* hexagonal La<sub>2</sub>O<sub>3</sub>, substitutional Si impurity at the La site, net spin 1 μB at charge 0 and 0 μB at charge -1, in a metastable form at charge 0: HSE06 (remark: one charge is never the lowest (negative U); the host also self-traps holes; such barriers missed their lab check, and real ones can be far lower) activation barrier for capture of a hole at charge -1, Marcus model 0.93 eV
* monoclinic ZrO<sub>2</sub> (space group P2<sub>1</sub>/c, #14), substitutional Tc impurity at the Zr site, net spin 3 μB at charge 0 and 2 μB at charge -1: DD-r2SCAN (remark: such barriers missed their lab check, and real ones can be far lower) Marcus activation energy for electron capture by the defect in charge state 0 0.19 eV
* periclase (MgO), substitutional Fe impurity at the Mg site, net spin 5 μB at charge +1 and 4 μB at charge 0: HISS (remark: the carrier changes its orbital on the way; such barriers missed their lab check, and real ones can be far lower) Marcus activation energy for electron capture by the defect in charge state +1 1.95 eV, height of the crossing point above the initial-state minimum in the configuration coordinate diagram, hole capture at q = 0 0.81 eV, activation barrier for capture of a hole at charge 0, Marcus model 0.73 eV
* wurtzite GaN, pair made of a Ga monovacancy and a substitutional Ca impurity at the Ga site, net spin 2 μB at charge -2 and 1 μB at charge -3: r2SCAN (remark: one charge is never the lowest (negative U); the pair isn't bound at some charges; such barriers missed their lab check, and real ones can be far lower) Marcus activation energy for electron capture by the defect in charge state -2 0.10 eV, activation barrier for capture of a hole at charge -3, Marcus model 0.95 eV